DFT results

According to PBE, the rhombohedral Nb$_{2}$CN (11$\bar{2}$0) surface (R$\bar{3}$m) (4.7 Å thick film) (remark: doubtful: it includes the strain energy of another functional's geometry) has a surface energy γ of 2.7 J/m2.
According to PBE, O$_{\mathrm{N}}$ (site 3 of 4) in hexagonal TaW$_{2}$N$_{3}$ (P$\bar{6}$m2) (doped with 5.56% oxygen) has a mean density of states in a window of roughly ±0.4 eV centred on E$_{F}$ of 0.376 states/eV per atom.
Experimentally, MoS2 (P63/mmc) has an electron affinity of 4 eV. According to LDA, a sheet of 3R-MoS2 (R3m) (1 layer) has an E$_{vac}$ − E$_{CBM}$ of 4.3 eV.
According to MS2, triclinic RbAuI$_{2}$Br (P$\bar{1}$) (remark: doubtful: it includes the strain energy of another functional's geometry) has a formation energy from the elements of -0.9 eV/atom.
According to PBEsol, orthorhombic CrB$_{4}$ (Immm) has a formation energy from the elements of -0.3 eV/atom.
At the PBE level, a neutral Ti vacancy in TiAl2 (Cmmm) (36-atom cell) shows a mean density of states in a window of roughly ±0.4 eV centred on E$_{F}$ of 0.521 states/eV per atom.
Experimentally, AlN (hexagonal, P63mc) has a formation enthalpy of -318 kJ/mol, or -1.648 eV/atom (298 K). According to PBEsol, layered hexagonal AlN has a formation energy from the elements of -1.4 eV/atom.
According to PBE+D3(BJ), a neutral As vacancy (next to 2 Al and 2 Ga) in GaAl2As3 (Imm2) (30-atom cell) (remark: doubtful) has a net spin magnetic moment per cell of 0.316 μB and a maximum atom-resolved spin moment of 0.043 μB.
According to vdW-DF-C09, Al7InP3As2Sb3 (Pm) has a conduction-band effective mass of 0.29 m_e.
At the PBEsol+D3(BJ) level, the hexagonal AuCu (11$\bar{2}$0) surface (P$\bar{6}$m2) (4.3 Å thick film) (remark: doubtful: it includes the strain energy of another functional's geometry) shows a surface energy γ of 2.4 J/m2.
According to AM05, Si3C (P-4m2) (under +1.2% of biaxial strain in the (001) plane) has a mean density of states in a window of roughly ±0.4 eV centred on E$_{F}$ of 0.136 states/eV per atom.
According to r²SCAN+rVV10, the orthorhombic MoGeSi (010) surface (Fdd2) (8.8 Å thick film) has a mean density of states in a window of roughly ±0.2 eV centred on E$_{F}$ of 0.502 states/eV per atom.
According to PBE+D3(BJ), the B1 LuS (110) surface (7.5 Å thick film) has a surface energy γ of 1.4 J/m2.
According to PBE+D3(BJ), the (11-20) surface of HgMgSeTe (R3m) (9.0 Å film) has an E$_{vac}$ − E$_{CBM}$ of 3.8 eV.
According to PBE, the rutile-type CrO$_{2}$ (100) surface (8.9 Å thick film) has a calculated band gap E$_{g}$ of 0.0 eV.
At the PBE level, rhombohedral CdZn$_{4}$S$_{4}$Te (R3m) shows a lowest ω$_{opt}$(Γ) (< 0 if imaginary) of 33.34 cm-1.